Simulation summary

Ni at the Σ9 (114)[1-10] symmetric tilt grain boundary in bcc Mo, substituting for Mo, 4.75 solute atoms per nm² | LAK + Landauer transport (remark: the same calculation in r2SCAN missed its lab check on pure metals' clean boundaries) | additional specific resistance due to the solute 0.161 fΩ m² | specific resistance 1.12 fΩ m² | mean reflection coefficient for electrons 57.0 % | area-normalized Landauer conductance 0.5099 ×10¹⁵ S/m²
B at the Σ3 (111)[1-10] symmetric tilt grain boundary (coherent twin) in fcc Cu, interstitial, 6.02 solute atoms per nm² | PBEsol + Landauer transport (remark: the same calculation in r2SCAN missed its lab check on pure metals' clean boundaries; the solute hardly binds there; the solute's site lies off the boundary plane; may not be converged) | additional specific resistance due to the solute 0.266 fΩ m² | specific resistance 0.292 fΩ m² | mean reflection coefficient for electrons 24.6 % | area-normalized Landauer conductance 0.8409 ×10¹⁵ S/m²
interstitial C at the (10 -6 -4 1)/(8 -6 -2 -9) asymmetric grain boundary (70°) of hcp Ru, site ranked 3 of 94 from the most stable by a learned potential, 0.99 solute atoms per nm² | LAK + Landauer transport (remark: the same calculation in r2SCAN missed its lab check on pure metals' clean boundaries) | additional specific resistance due to the solute 0.006 fΩ m² | specific resistance 0.771 fΩ m² | mean electron reflectance with the (10 -6 -4 1) grain as the incident side 52.0 % | mean electron reflectance with the (8 -6 -2 -9) grain as the incident side 57.8 % | area-normalized Landauer conductance 0.7120 ×10¹⁵ S/m²